Within DD-PBE0 on HSE06 geometries, the (Hf$_\text{Al}$–S$_\text{N}$) defect complex in wurtzite aluminum nitride (charge 0, spin 1, about C3v symmetry, nucleus: N with 3 Al at 1.84 to 1.86 Å and 1 Hf at 2.10 Å, 2.1 Å from the atom with the most spin, mean of 3 alike) is found to have an a$_{iso}$(¹⁴N) of -1.34 MHz, a ¹⁴N anisotropic hyperfine constant b (A∥ = a + 2b) of 1.15 MHz, a quadrupolar coupling constant C$_Q$ for nitrogen-14 of -0.97 MHz and an atomic spin population (Voronoi partitioning) of 0.067 electrons. CH$_3$CH* → CH$_2$CH* + H* on θ-CuAl$_2$(101) (Al/Cu-terminated) was studied in harmonic transition-state theory on optB88-vdW//rev-vdW-DF2 (remark: the same calculation in rev-vdW-DF2 missed its lab check on barriers), where its log10 of the forward rate constant in s⁻¹ at 200 °C equals 1.7, its log10 of the forward rate constant in s⁻¹ at 300 °C equals 3.6, its log10 of the forward rate constant in s⁻¹ at 400 °C equals 4.9 and its log10 k$_b$ (s⁻¹ per site, unit coverages) at 300 °C equals 3.6. The (Si$_\text{B}$–Si$_\text{B}$) defect complex in cubic boron nitride (BN) (F$\bar{4}$3m) (charge +1, spin 1/2, about C2v symmetry, nucleus: N with 4 B at 1.53 to 1.57 Å, 3.92 Å from the atom with the most spin, mean of 2 alike) was studied in HSE06, where its ¹⁴N HFC principal value A$_{ii}$ (lowest in magnitude) equals 6.50 MHz, its principal component of A(¹⁴N) with the second-largest magnitude equals 6.51 MHz, its principal ¹⁴N hyperfine coupling constant of largest magnitude equals 7.43 MHz and its core polarisation term of the ¹⁴N isotropic HFCC equals -0.08 MHz. The reaction Ga (second layer) + Si (top layer) → Ga (top layer) + Si (second layer) (direct exchange between the top two layers; the two bonded atoms swap places directly, with no adatom or vacancy to help) on clean Si(001)-(2×1) under −3.0% biaxial strain (2.22 nm² cell) was studied in rev-vdW-DF2//r²SCAN+rVV10 (remark: not checked against measurements; the reference surface relaxed to a lower form), where its E$_{act}$ equals 0.72 eV.